First-principles data

## reaction Rh(acac)(cod)* + O* → Rh(acac)* + cyclo[CH(O)CH2CH2CHCHCH2CH2CH]* on Rh(100), acac: acetylacetonate, cod: 1,5-cyclooctadiene
harmonic transition-state theory on r2SCAN+rVV10//rev-vdW-DF2 results
remark: the same calculation in rev-vdW-DF2 missed its lab check on barriers; close to its periodic image, so may depend on the cell's size; only an estimate, as no saddle converged
log10 of the forward rate constant in s⁻¹ (200 °C, per site at unit coverages): -11.9
log10 of the forward rate constant in s⁻¹ (300 °C, per site at unit coverages): -7.6
log10 of the forward rate constant in s⁻¹ (400 °C, per site at unit coverages): -4.5
log10 of the backward rate constant in s⁻¹ (300 °C, per site at unit coverages): -4.9